Simulation summary

formula  symmetry  system  theory  remark  result
a Ga dangling bond (backed by three N) near the interface of SiO2 on the polar faces of Al0.25Ga0.75N  -  0.6 Å into the Al0.25Ga0.75N from interface 1, the metal face, (0001), of Al0.25Ga0.75N against SiO2, total charge 0, reaction: among the atoms of Ga-H + H′2, a step that breaks Ga-H and H-H and forms Ga-O and H-H  HSE06  one path at one site in one model; a more direct path may be much lower; the H2 is bound to the site; the products have a lower arrangement; not checked against measurements  E<sub>TS</sub> − E<sub>FS</sub> 0.13 eV
SiH<sub>2</sub>(OH)-SiH<sub>3</sub> + H<sub>2</sub>O<sub>2</sub> + F⁻ in water, oxidation at the Si-Si bond (cluster model of silicon)  -  multi-step oxidation pathway, 3 extra explicit waters, 1 mol L⁻¹ pre-associated etchant  ωB97M-V/C-PCM//B3LYP-D4  this method missed its lab check  ΔG<sub>RC</sub> relative to isolated reactants (T = 25 °C) 11.3 kJ/mol; free-energy difference at 25 °C (first intermediate, an adduct, minus separated reactants) 36.9 kJ/mol; ΔG‡ of TS2 (2 H transfers) measured from the separated reactants at 25 °C 48.8 kJ/mol; ΔG(separated reactants → adduct Int2) at 25 °C 37.4 kJ/mol; G<sub>rel</sub>(TS3) referenced to separated reactants, Si-O bond making, Si-Si and O-O bond breaking plus H transfer, 25 °C 53.5 kJ/mol; product-complex free energy at 25 °C, referenced to the free reactants -523.4 kJ/mol
TS2 structure on the Sc–O cleavage pathway of Sc(OH)<sub>2</sub>(H<sub>2</sub>O)-OSc(OH)<sub>2</sub>(H<sub>2</sub>O) (a molecular model of Sc<sub>2</sub>O<sub>3</sub>) reacting with H<sub>3</sub>PO<sub>4</sub> in water  -  3 further explicit waters, etchant at 1 mol/L, a path on which the metal first binds the new group; at this point: Sc-O breaks and H transfer  B3LYP-D4/C-PCM  -  scandium–oxygen separation along the bond to the leaving group 2.416 angstrom; magnitude of the imaginary vibrational frequency 782 cm-1
reaction Rh(EtCp)(cod)* → Rh(cyclo[CH2CH2CHCHCH2CHCHCH])(EtCp)* + H* on Rh(211) precovered with 7.9 NH per nm²  -  1.78 nm² cell, cod: 1,5-cyclooctadiene  RPBE//rev-vdW-DF2  any barrier to entering the layer is left out  saddle-point energy with respect to the gaseous reactant 2.06 eV
m-hafnium oxide  -  W–La complex (W<sub>Hf</sub>–La<sub>Hf</sub>), charge +2, spin 1/2, about C1 symmetry, nucleus: W with 7 O at 1.83 to 2.23 Å, part of the defect, 4.6 Å from the atom with the most spin  HSE06  transition-metal guests' couplings missed their lab check; the PAW potential made test molecules' isotropic parts too large; the isotropic part lacks core polarization; in a test radical the isotropic part was over 25% off the all-electron value  principal ¹⁸³W hyperfine coupling constant (smallest in magnitude) -0.07 MHz; intermediate-magnitude principal value of A(¹⁸³W) -0.16 MHz; largest-magnitude ¹⁸³W HFC principal component -0.20 MHz
AlH<sub>2</sub>* → AlH* + H* on the Al-terminated Ni<sub>2</sub>Al<sub>3</sub>(10-11) surface  -  -  harmonic transition-state theory on r2SCAN+rVV10//rev-vdW-DF2  the same calculation in rev-vdW-DF2 missed its lab check on barriers  log₁₀ of the forward rate constant k<sub>f</sub> (s⁻¹) at 200 °C 10.8; log₁₀ of the forward rate constant k<sub>f</sub> (s⁻¹) at 300 °C 11.3; log₁₀ of the forward rate constant k<sub>f</sub> (s⁻¹) at 400 °C 11.7; lg(k<sub>rev</sub>/s⁻¹) at 300 °C, site-normalised, unit coverages 8.9
platinum dialuminide  Fm-3m, no. 225  CaF2-type, (111) biaxial tension, equal in-plane strains, zero out-of-plane normal stress  r2SCAN  past the first instability in r2SCAN  in-plane normal stress σ_[1-10] at σ<sub>max</sub> (+ for tension) 24.5 GPa; tension-positive in-plane direct stress at right angles to [1-10] at the highest stress reached 24.5 GPa; smallest aluminum–aluminum separation at maximum stress between atoms that were neighbours at zero strain 3.07 angstrom; d<sub>max</sub>(Al–Al) at peak stress over the neighbour pairs of the undeformed lattice 3.49 angstrom; shortest Pt–Al bond length at peak stress among bonds present in the unstrained crystal 2.48 angstrom; maximum Pt–Al bond length at peak stress (bonds as defined in the unstrained crystal) 2.94 angstrom
O vacancy with added H and Cl near the interface of SiO2 on Si(001) (model 2)  -  Si side of interface 1, d = 0.8 Å  HSE06  one site in one model; this method missed its lab check  Fermi contact coupling of 29Si at the atom carrying the most spin, charge state +1 -110.1 MHz
InGaZnO<sub>4</sub>:Ti (R3m) at a doping concentration of 4.9×10²⁰ cm⁻³ (4% of In replaced)  -  crystalline, Ga and Zn in distinct layers, ordered neutral dopants, lattice constants fixed at pristine r2SCAN values, SOC neglected  TASK on r2SCAN geometries  the same calculation in HSE06 missed its lab check; dopant states pin the Fermi level, so the carrier count is an estimate  rigid-band blue shift of the absorption edge of the undoped host at the same electron density 0.651 eV; Drude effective mass of the dopant-free host with as many conduction electrons, modelled with rigid bands 0.359 m0; unscreened plasmon energy of the undoped host at matched electron density in the rigid-band approximation (RBA) 1.26 eV
cluster of 3 Re atoms on W(110) precovered with 0.5 ML of O at threefold sites in a (2×1) pattern  -  lowest-energy configuration found, surface reaction allowed  PBEsol  the same calculation in r2SCAN+rVV10 missed its lab check; it reacts with the surface, and a lower structure may well be missing  E<sub>b</sub> = [n E<sub>adatom</sub>/slab − E<sub>cluster</sub>/slab − (n − 1) E<sub>slab</sub>]/n 1.43 eV; formation energy per atom with respect to bulk metal 1.65 eV; E<sub>b</sub> = (E<sub>slab</sub> + n E<sub>atom</sub> − E<sub>cluster</sub>/slab)/n 7.14 eV
amorphous mixed oxide of indium, gallium and zinc in the atomic proportions 1:1:4  -  O atom (neighbours Ga at 1.94 Å (which has 4 O), Ga at 1.94 Å (4 O), Zn at 2.06 Å (4 O), In at 2.25 Å (5 O); 3.15 Å from the defect) at an O vacancy holding two H (charge 0; as two H on metals; the missing O was bonded to 2 In and 2 Zn; nearest metals In at 2.0 Å, Zn at 2.1 Å, Zn at 2.2 Å, In at 2.9 Å and Ga at 3.1 Å)  HSE06 on r2SCAN geometries  such values missed their lab check; a learned potential made the glass  ¹⁷O quadrupole coupling constant (C_Q) -2.57 MHz; electric-field-gradient (EFG) asymmetry η 0.52
Lu<sub>7</sub>Pd<sub>2</sub>Te<sub>2</sub>  Imm2, no. 44  r2SCAN-optimized geometry with lattice parameters a < c < b  PBEsol  -  a-axis ρ₀λ figure of merit in the constant-mean-free-path approximation 12.3 ×10⁻¹⁶ Ω m²; (ρ₀λ)_b, constant mean free path 107 ×10⁻¹⁶ Ω m²; ρλ along the c axis at constant λ 79.8 ×10⁻¹⁶ Ω m²; ρλ product (constant mean free path, from the direction-averaged conductivity) 29.1 ×10⁻¹⁶ Ω m²
rhombohedral bismuth telluride  -  Sr atom occupying a Bi lattice site (Sr<sub>Bi</sub>)  r2SCAN+rVV10 with HSE06 band edges  this method missed its lab check  most positive thermodynamically stable charge state 0.00 e; lowest charge state that is stable -1 e
monoclinic zirconia  P2<sub>1</sub>/c, no. 14  Zr self-interstitial (Zr<sub>i</sub>), overall spin moment 0 μB when the defect charge is +2, 1 μB when it is +1  r2SCAN  a lower electronic state was found; from an extrapolated curve; such barriers missed their lab check, and real ones can be far lower  classical thermal barrier for electron capture from the 1D configuration-coordinate model, starting charge state +2 0.03 eV
cuprous oxide  Pn-3m, no. 224  H interstitial defect (H<sub>i</sub>), spin-polarized, total moment 0 μB at charge state +1 and 1 μB at charge state 0, not the lowest-energy structure but a metastable one at charge state 0  DD-r2SCAN  one vibration describes it poorly; from an extrapolated curve; such values missed their lab check  mean number of phonons emitted (Huang–Rhys factor) on relaxing in charge state 0 from the charge +1 geometry 60
diamond-cubic germanium  Fd-3m, no. 227  P–C complex (P<sub>Ge</sub>–C<sub>Ge</sub>), overall spin moment 0 μB when the defect charge is +1, 1 μB when it is 0  r2SCAN  the pair isn't bound at some charges; this method missed its lab check  ε(+/0) − E<sub>v</sub> 0.19 eV; donor ionization energy (+/0) 0.26 eV
N<sub>2</sub>H<sub>4</sub> on Cl/Mo(321) at an Cl precoverage of 7.2 atoms/nm²  -  supercell area of 1.11 nm²  optB88-vdW//rev-vdW-DF2  the same calculation in rev-vdW-DF2 missed its lab check on clean surfaces  ΔE<sub>ads</sub> (negative for stable adsorption) -1.81 eV; E<sub>ads</sub> − E<sub>ads</sub>(clean surface), positive if weaker 0.04 eV
pristine (001) facet of anatase TiO<sub>2</sub>  -  etch step CH2F2(g) → CH2 (on 2 O) + 2 F (each on 1 Ti), with the surface's Ti-O and Ti-O parted (CH2F2 breaking its C-F bond), 1.28 nm² supercell  ωB97M-V//r2SCAN+rVV10  not checked against measurements; the surface is metastable, as it has a lower form  activation energy from the adsorbed state 0.76 eV; E<sub>TS</sub> relative to the separated reactants 0.06 eV; E<sub>b</sub>,rev 4.35 eV; effective activation energy E<sub>a</sub>,eff (largest uphill climb from any state to a later one) 0.76 eV
gallium vacancy in the vicinity of the interface between a pseudomorphic Al<sub>0.5</sub>Ga<sub>0.5</sub>N layer and GaN(0001)  -  3.5 Å into Al<sub>0.5</sub>Ga<sub>0.5</sub>N from interface 2, N-face GaN (000-1) / Al<sub>0.5</sub>Ga<sub>0.5</sub>N, 4-fold N coordination  HSE06  one site in one model; the defect moves or rebonds away from this site  spin-only total magnetic moment of the supercell, charge state +3 0.00 μB; minimum N–N distance across the vacancy (q = +3) 1.26 angstrom
amorphous form of Ga<sub>2</sub>O<sub>3</sub>  -  O atom (bonded to 3 Ga; 2.64 Å from the defect) at an O vacancy holding two H (charge 0; as two H on metals; the missing O was bonded to 3 Ga; nearest metals Ga at 1.7 Å, Ga at 2.1 Å, Ga at 2.9 Å, Ga at 3.2 Å and Ga at 3.5 Å)  LAK on r2SCAN geometries  such values missed their lab check; a learned potential made the glass  ¹⁷O quadrupole coupling constant (C_Q) 5.69 MHz
amorphous SiO<sub>2</sub> slab bearing 4.1 OH per square nanometer of surface  -  band of the O-H stretch of hydrogen-bonded OH bonded to Si (the lower in wavenumber of 2 such; one mode per cell) at the reacting site before the step O-H* + (O)2Hf(C5H5)(NMe2)* → (O)3Hf(C5H5)* + HNMe2 (earlier: HfCp(NMe2)3 binds at O-H and loses NMe2 as HNMe2, then the grafted group loses NMe2 as HNMe2 to another O-H), 1.5 nm² surface cell  PBEsol  not checked against measurements; one small patch, and a learned potential made the glass  per-cell infrared absorption intensity for light polarized normal to the surface 0.1 km/mol
amorphous InGaZnO<sub>4</sub> slab bearing 6.9 OH per square nanometer of surface  -  band of the W-F stretch of F bonded to W (the higher in wavenumber of 2 such; one mode per cell) at the reacting site before the step O-H* + O-WF5* → (O)2WF4* + HF (earlier: WF6 binds at O-H and loses F as HF), 1.2 nm² surface cell  rev-vdW-DF2  one small patch, and a learned potential made the glass  bond length averaged over the stretching bonds 1.878 angstrom
MoOBr* → MoBr* + O* step on Mo<sub>3</sub>Si(110) with Si termination and 8.9 O per nm² preadsorbed  -  supercell area of 1.35 nm²  r2SCAN+rVV10//rev-vdW-DF2  the same calculation in rev-vdW-DF2 missed its lab check on clean surfaces' barriers; the surface itself rearranges; the layer rearranges into a lower form than its reference; the layer has a lower arrangement that the search missed; the layer rearranges into a higher form than its reference, and a lower one may exist  E<sub>TS</sub> − E(separately adsorbed products) 0.62 eV
vanadium on Mo's site in free-standing monolayer MoS2 (2H) under 2% biaxial compression  -  -  dielectric-dependent range-separated hybrid r2SCAN  a charge is only barely stable; such values missed their lab check  ε(+/0) − E<sub>v</sub> 0.13 eV; donor ionization energy (+/0) 2.89 eV; (+1/0) charge transition level relative to the vacuum level -6.45 eV
non-crystalline Ga-Zn oxide of metal composition Ga:Zn = 2:1  -  H atom (neighbours Zn at 1.71 Å (which has 3 O), Ga at 1.84 Å (3 O); nearest O at 2.47 and 2.51 Å) at an O vacancy with one H 3.0 Å away (charge 0; as H on metal; the missing O was bonded to 2 Ga and 2 Zn; the metals nearest to the vacant site are Ga at 1.9 Å, Zn at 2.1 Å, Ga at 2.1 Å, Zn at 3.2 Å and Ga at 3.2 Å)  HSE06 on r2SCAN geometries  a learned potential made the glass; this form is never the stable one in HSE06  integrated s spin density within the atom's PAW sphere 0.021 electrons
ordered Hf<sub>0.5</sub>Zr<sub>0.5</sub>O<sub>2</sub>  Pc, no. 7  N atom occupying an O lattice site (N<sub>O</sub>), O position, neighbour shell 2 Hf + 2 Zr averaging 2.19 Å, spin moment 1 μB at q = +4, 0 μB at q = +3  HSE06  it has rearranged away from the named sites; one charge is never the lowest (negative U); the host also self-traps holes; such energies were too low in their lab check  vertical optical ionization energy, hole to the valence band, initial charge state +4 2.61 eV
praseodymium-doped Hf<sub>0.5</sub>Zr<sub>0.5</sub>O<sub>2</sub> in the polar Pca2_1 phase, Pr on 6.25% of cation sites with compensating V_O on 1.56% of O sites  -  zero stress, single Hf<sub>15</sub>Zr<sub>15</sub>Pr<sub>2</sub>O<sub>63</sub> SQS, lowest-energy unconstrained switching path found, 32 f.u. reversed  r2SCAN  not checked against measurements  ΔE<sub>sw</sub> (switching barrier) 47.2 meV per formula unit
β-Si<sub>3</sub>N<sub>4</sub>(0001) with NH<sub>2</sub> and NH coverages of 6.0 and 6.0 nm⁻²  -  band of the symmetric N-H stretch of NH2 bonded to Hf (the higher in wavenumber of 2 such; one mode per cell) at the reacting site after the step N-HfCl2(NH2)* + NH3 → N-HfCl(NH2)2* + HCl (earlier: HfCl4 binds at N-H and loses Cl as HCl, then NH3 replaces the grafted group's Cl with NH2, releasing HCl), 1.5 nm² surface cell  PBEsol  not checked against measurements; the product may have lower forms  per-cell infrared absorption intensity for light polarized normal to the surface 2.8 km/mol
zinc-blende indium phosphide  -  In-on-P antisite defect (In<sub>P</sub>), most stable configuration of each charge state  HSE06  -  change in defect formation energy at -1.5% volumetric strain under hydrostatic deformation, charge state +1, Fermi level at the VBM 136 meV; change in defect formation energy at +1.5% volumetric strain under hydrostatic deformation, charge state +1, Fermi level at the VBM -134 meV; strain-induced change in formation energy of the defect in charge state +1 with the Fermi level at the valence band maximum, most favourable orientation, (001) biaxial strain of -2% 227 meV; strain-induced change in formation energy of the defect in charge state +1 with the Fermi level at the valence band maximum, most favourable orientation, (001) biaxial strain of +2% -55 meV; change in defect formation energy at -1% strain under uniaxial stress along [110] for charge state +1, most favorable orientation, Fermi level at the VBM 91 meV; change in defect formation energy at +1% strain under uniaxial stress along [110] for charge state +1, most favorable orientation, Fermi level at the VBM -11 meV
amorphous mixed oxide of indium, gallium and zinc in the atomic proportions 1:3:6  -  O atom (bonded to 1 Ga and 3 Zn; 3.14 Å from the defect) at an O vacancy holding two H (charge 0; as two H on metals; the missing O was bonded to 4 Zn; nearest metals Zn at 1.8 Å, Zn at 2.1 Å, Zn at 2.4 Å, Zn at 2.8 Å and Ga at 3.4 Å)  r2SCAN  not checked against measurements; a learned potential made the glass; with the core hole its sign may differ  initial-state O 1s core-level shift (CLS) from the mean O binding energy in the defect-free film 0.46 eV; O 1s BE shift (initial state only, same atom, defective minus pristine) 0.09 eV
bare tetragonal W2N(001), of the β-Mo2N type  -  etch step CCl4(g) → C (on 5 W) + 4 Cl (each on 2 W) (CCl4 breaking its C-Cl bond), 1.46 nm² supercell  r2SCAN+rVV10  not checked against measurements; no saddle was found; the surface is metastable, as it has a lower form  activation barrier relative to the initial state 0.00 eV
wurtzite aluminum nitride  -  W atom occupying an Al lattice site (W<sub>Al</sub>), charge +2, spin 1/2, about Cs symmetry, nucleus: N with 1 W at 1.94 Å and 3 Al at 1.94 to 1.95 Å, 1.94 Å from the atom with the most spin  PBEsol on HSE06 geometries  -  isotropic ¹⁴N hfcc -1.53 MHz; ¹⁴N dipolar HFCC A<sub>dip</sub> (A∥ = A<sub>iso</sub> + 2A_dip) 3.42 MHz; C<sub>Q</sub>(¹⁴N) -0.75 MHz; ∫(ρ↑ − ρ↓) dV over the atom's Voronoi cell 0.073 electrons